First-principles data

Calculations on SrIrSi (space group P4/nmm) with PBEsol (remark: without LO-TO splitting) yield a maximum zone-center phonon frequency (no LO-TO splitting) of 377 cm^-1. With r²SCAN, we obtain for tetragonal AlIn5Ir4Ni2 (space group I4/mmm, #139) (remark: without LO-TO splitting) a maximum zone-center phonon frequency (no LO-TO splitting) of 272 cm^-1.